Calculated properties

RPBE predicts that Pd2Si (space group No. 189) has a DOS near EF (about ±0.4 eV) of 0.215 states/eV per atom.